Simulation summary

At the r2SCAN level, Ga8Co2Eu [Pbam, no. 55] shows a V_zz at the Eu nucleus of -7.54 ×10²¹ V/m², a η_Q(Eu) of 0.49, an absolute value of the nuclear quadrupole coupling constant of europium of 165 MHz and a highest NQR transition frequency for Eu of 47.3 MHz.
According to r2SCAN, CoLa3 [Pnma, no. 62] has a La–Co nearest-neighbor distance of 2.35 Å.